{"formula": "theta-aluminum(III) oxide", "case": "-1.5% biaxial strain in the (001) plane", "xc": "HSE06@PBE", "computed band gap [eV]": 6.67, "experimental value": "unstrained Al2O3 (θ, C2/m): band gap 7.4 eV"}